Task: estimate the DFT (r2SCAN) result for Cl at the coincidence interface of Rh(111) with N-terminated TiN(111) (one solute atom per 1.00 nm², matched at 16:13 surface cells, rotated by 13.9°, TiN strained by -0.4% and -0.4%) (remark: not checked against measurements; an idealized interface, with no sites tried inside the TiN; the host has moments that may be an artifact).
Answer: free-surface segregation energy of a solute from a substitutional site in bulk Rh to the Rh fracture surface (negative if bound) -5.00 eV

Q: What does DFT (r2SCAN) give for P at the Σ3 (111)[1-10] symmetric tilt grain boundary in fcc Rh (one solute atom per 0.75 nm²) (remark: not checked against measurements; the host has moments that may be an artifact)?
A: The solute energy at the most stable free-surface site on either side of the fracture, relative to substitutional solution in bulk Rh (negative = segregates) is -1.88 eV.